Crystal	Case	Functional	Remark	Initial-state ΔBE(O 1s) vs. the O mean in the defect-free film [eV]	Initial-state ΔBE(O 1s) vs. the same atom without the defect [eV]
low-density amorphous InGaZnO$_4$ (5.24 g/cm³)	O atom (bonded to 1 In and 3 Zn; 3.66 Å from the defect) at an O vacancy holding one H (charge -1; as H on metal; the missing O was bonded to 1 In, 1 Ga and 1 Zn; nearest metals Zn at 1.5 Å, Ga at 1.9 Å, In at 2.2 Å, Zn at 2.7 Å and In at 3.1 Å)	r2SCAN meta-GGA	not checked against measurements; a learned potential made the glass; metals trap two of the electrons, and in HSE06 such forms are almost never as stable as charge +1; without the cell's charged background, about 0.2 eV higher per unit of positive charge; with the core hole its sign may differ	0.23	-0.03